Calculated properties

At the evGW0@r2SCAN level, BeCdSnO4 (space group I-4) shows a theoretical smallest direct gap of 3.747 eV.
At the MACE-MPA-0 (machine-learned potential) level, Pb₂SnTiO₆ (space group P4/mmm) (remark: without LO-TO splitting) shows a highest zone-center phonon of 704 cm-1.
According to HSE06, Ti₂V₄MoWSi₄ (space group Cm) has a density of states within about 0.4 eV of the Fermi level of 0.467 states/eV per atom.
According to PBEsol, Pb₄Sn₃S₆Se (space group Cm) (+2% axial strain in the [010] direction) has an energy relative to the unstrained cell of 1.800 meV/atom and a uniaxial stress, positive in tension of 1.227 GPa.
At the PBEsol level, Y₄CoRh₅Sn₄ (space group Pm) shows a formation energy of -0.76 eV/atom.
At the rev-vdW-DF2+SOC level, EuOBr (space group P4/nmm) (uniaxially strained by +2.4% along [001], zero transverse strain) shows a density of states within about 0.2 eV of the Fermi level of 1.763 states/eV per atom, a largest spin moment on one atom of 6.035 μB and a largest orbital moment on one atom, in size of 1.120 μB.
According to PBEsol, EuPtAl2 (space group R3m) has a magnetic moment of 1.76 μB/atom.
According to PET-OMat-S (machine-learned potential), Si₅CSn₄ (space group R3m) has a volume of 24.0 Å³/atom.
At the PBEsol level, Mg₂Hf₇O₁₆ (space group R3̄) shows a volume of 11.6 Å³/atom.
According to PET-OMat-S (machine-learned potential), WCo₂Ni₂Al₅ (space group R3m) has a shear modulus (Hill average) of 56.81 GPa, a Young's modulus (Hill average) of 152.6 GPa, an elastic constant C11 of 256.3 GPa, an elastic constant C12 of 106.0 GPa, an elastic constant C13 of 118.0 GPa and an elastic constant C33 of 257.9 GPa.
At the PBEsol level, Sr₂CuP₂O₈ (space group C2/m) (remark: doubtful: two programs disagree under PBEsol) shows a magnetic moment of 0.08 μB/atom.
According to MACE-MPA-0 (machine-learned potential), CaMg3La2Pt4 (space group C222) has a volume of 22.5 Å³/atom.
According to PBEsol, W₃Pt (space group Pm3̄n) has a density of 19.96 g/cm³, a mean distance to the nearest neighbour of 2.568 Å, a lattice constant a of 4.990 Å and a mean distance from the W site to its 14 nearest neighbours of 2.899 Å.
According to vdW-DF2, C7H3F2As (space group P21/m) has a volume of 13.3 Å³/atom.
At the r2SCAN level, TiSi (space group Cmmm) (remark: without LO-TO splitting) shows a highest zone-center phonon of 366 cm-1.
According to r2SCAN, Mn4FePtNi4 (space group P4mm) has a density of states within about 0.2 eV of the Fermi level of 0.469 states/eV per atom, a spin polarisation near the Fermi level of -40.70 %, a shear modulus (Hill average) of 78.38 GPa, a Young's modulus (Hill average) of 202.9 GPa, an elastic constant C11 of 230.2 GPa and an elastic constant C12 of 118.3 GPa.
According to PBEsol, Co₂AgNi₅ (space group P2) (-0.75% equibiaxial strain in (001)) has a theoretical band gap of 0.00 eV.
At the SevenNet-0 (machine-learned potential) level, Cr₂Te₃ (space group R3̄) shows a formation energy of -0.28 eV/atom.
According to r2SCAN, Mn₆BSi₂ (space group P6̄2m) (opposite spins on successive (0001) layers) has a lattice constant a of 6.319 Å, a lattice constant c of 2.911 Å, a density of 6.541 g/cm³ and a mean distance to the nearest neighbour of 2.286 Å.
According to PBEsol, AgTlSiSe₄ (space group I4̄) has an elastic Debye temperature of 190.2 K.
At the PBEsol level, MgLi₂TiS₄ (space group I4̄2m) shows a density of 2.125 g/cm³, a mean distance to the nearest neighbour of 2.325 Å, a lattice constant a of 5.491 Å, a lattice constant c of 11.11 Å and a mean distance from the Ti site to its 4 nearest neighbours of 2.260 Å.
According to LDA, 2H-WTe₂ (under 4 GPa pressure) has a volume of 22.3 Å³/atom.
At the PBEsol level, NbGeAs (space group P4/nmm) shows an elastic constant C33 of 324.4 GPa, an elastic constant C44 of 74.98 GPa, a Poisson's ratio (Hill average) of 0.252, a longitudinal speed of sound in a polycrystal of 5.896 km/s, a transverse speed of sound in a polycrystal of 3.396 km/s and an elastic Debye temperature of 439.8 K.
According to PBEsol, BiVO₃ (space group R3c) has a magnetic moment of 0.40 μB/atom.